DFT results

HfZn3AlGa2 (space group P1); MS-B86bl; electronic DOS in a window of about ±0.4 eV centered on the Fermi energy 0.283 states/eV per atom